Calculated properties

| Crystal | Space group | Case | Method | Remark | Result |
|---|---|---|---|---|---|
| TaPt2Pd | Pmmn | Zr substituting for Ta, 1 in 8 | OFR2 | - | electronic density of states near the Fermi level (within about 0.4 eV) 0.467 states/eV per atom |
| barium zinc nickel oxide Ba3Zn2NiO6 | No. 5 | - | PBEsol+SOC | - | net spin moment 0.17 Bohr magnetons per atom |
| Ag-Cu-Al compound Ag6Cu5Al | No. 38 | - | r²SCAN+rVV10 | - | electronic density of states near the Fermi level (within about 0.4 eV) 0.299 states/eV per atom |
| Ba-Pd-Ag-In compound BaPdAg2In4 | No. 166 | - | r²SCAN+SOC | doubtful | electronic density of states near the Fermi level (within about 0.2 eV) 0.374 states/eV per atom |